compound & symmetry & case & theory & remark & result \\
\hline
tetragonal Nb$_{4}$RhPt$_{3}$ & P4/mmm & Zr-on-Nb substitution (Zr$_{\mathrm{Nb}}$) (next to 4 Nb and 8 Pt), 1 in 16 & r2SCAN+SOC & - & density of states within about 0.4 eV of the Fermi level 0.659 states/eV per atom \\
hexagonal Nb$_{3}$GaC$_{2}$ & P6$_{3}$/mmc & Zn-on-Ga substitution (Zn$_{\mathrm{Ga}}$), 1 in 8 & r2SCAN & - & density of states within about 0.4 eV of the Fermi level 0.299 states/eV per atom \\
triclinic Pt$_{4}$Cu$_{2}$Al$_{9}$ & P$\bar{1}$ & neutral Al antisite on the Cu site (Al$_{\mathrm{Cu}}$), 30-atom cell & vdW-DF-cx & - & density of states within about 0.4 eV of the Fermi level 0.224 states/eV per atom \\
tetragonal Sc$_{3}$CoIn$_{2}$ & P4/mmm & neutral Co vacancy defect (Vac$_{\mathrm{Co}}$), 24-atom cell & r2SCAN & - & density of states within about 0.4 eV of the Fermi level 0.464 states/eV per atom; spin polarisation near the Fermi level 3.45 %; largest spin moment on one atom 1.601 μB \\
hexagonal NbFeB$_{4}$ & P6/mmm & neutral O interstitial defect (O$_{\mathrm{i}}$), 24-atom cell & r2SCAN+rVV10 & - & density of states within about 0.4 eV of the Fermi level 0.328 states/eV per atom \\
Nb$_{2}$S$_{8}$VW & Pmm2 & neutral vanadium antisite on the Nb site (site 2 of 2), 24-site supercell & HLE17 & doubtful: the cells may be in different spin or electronic states, so their differences needn't come from the stated change & density of states within about 0.4 eV of the Fermi level 0.229 states/eV per atom; net spin moment of the cell 5.812 μB \\
triclinic La$_{7}$Pt$_{28}$Al$_{19}$Sn$_{2}$ & P1 & close pair & optB88-vdW & - & density of states within about 0.4 eV of the Fermi level 0.311 states/eV per atom \\
monoclinic In$_{3}$Ga$_{3}$P$_{2}$Sb$_{4}$ & Cm & neutral Sb antisite on the Ga site (Sb$_{\mathrm{Ga}}$) (next to 2 P and 2 Sb), 36-atom cell & r2SCAN & - & density of states within about 0.4 eV of the Fermi level 0.080 states/eV per atom \\
Y2Ir3AuSi4 & C222 & - & r2SCAN & - & density of states within about 0.4 eV of the Fermi level 0.487 states/eV per atom \\
La5Zn3 & P4/mmm & neutral H interstitial, 32-atom cell & PBEsol & - & density of states within about 0.4 eV of the Fermi level 0.998 states/eV per atom \\
V4C3 & Cmmm & - & WC & - & density of states within about 0.4 eV of the Fermi level 0.589 states/eV per atom \\
triclinic SrPd$_{2}$Bi$_{2}$ & P$\bar{1}$ & neutral Pd self-interstitial (Pd$_{\mathrm{i}}$), 30-atom cell & vdW-DF-cx & - & density of states within about 0.4 eV of the Fermi level 0.469 states/eV per atom \\
MgGa & P-6m2 & Ge substituting for Ga, 1 in 18 & r2SCAN & doubtful & density of states within about 0.4 eV of the Fermi level 0.322 states/eV per atom \\
tetragonal TaW$_{6}$Al & P4/mmm & Ge-on-Al substitution (Ge$_{\mathrm{Al}}$), 1 in 4 & PBEsol & - & density of states within about 0.4 eV of the Fermi level 0.680 states/eV per atom \\
Ti2W3N5 & P-6m2 & C substituting for N (site 2 of 3), 1 in 20 & HSE06 & - & density of states within about 0.4 eV of the Fermi level 0.157 states/eV per atom \\
trigonal Mg$_{6}$Rh$_{2}$Pt & P$\bar{3}$m1 & Cu-on-Rh substitution (Cu$_{\mathrm{Rh}}$), 1 in 8 & r2SCAN & - & density of states within about 0.4 eV of the Fermi level 0.344 states/eV per atom \\